Computed values

Crystal; System; Theory; Remark; Result
amorphous SiO₂ bearing 2.1 trimethylsiloxy groups and 2.1 OH groups per nm²; etch step (*O)3Si(OH) + HCl(g) → (*O)2SiCl(OH) + *OH (HCl breaking the Si-O back bond), Si site with initial Si-O bond lengths of 1.61, 1.61, 1.62 and 1.65 Å, cleavage of the 1.65 Å bond, 1.45 nm² surface cell; RPBE//r2SCAN+rVV10; "r2SCAN+rVV10 missed its lab check on barriers; one patch of a glass that a learned potential made; one site of one small amorphous model; the reference surface relaxed to a lower form"; "activation energy from the adsorbed state 2.04 eV; barrier height relative to the separated reactants 2.35 eV; reverse barrier height 0.23 eV; effective activation energy Ea,eff (greatest rise from any state to any later state) 2.35 eV"
Si(110), with one H on each top Si atom; "etch step (*Si)(*SiH)SiH2 + H(g) → (*Si)SiH3 + *SiH• (H• breaking the Si-Si chain bond; once the site has reacted with 1 H2), 1.25 nm² cell"; rev-vdW-DF2//r2SCAN+rVV10; "r2SCAN+rVV10 missed its lab check on barriers; no saddle was found; other bonds change too; semilocal DFT tends to lower or remove radicals' barriers"; E_act (measured from the beginning of the reaction pathway) 1.10 eV